Calculated properties

r2SCAN meta-GGA run on TaWN2 (Pmm2, orthorhombic), Pmm2 order with 50% unlike pairs (remark: doubtful: it includes the strain energy of another functional's geometry) finished: total energy with respect to the Pmm2 configuration with 33% unlike-atom pairs = -8.885 meV per atom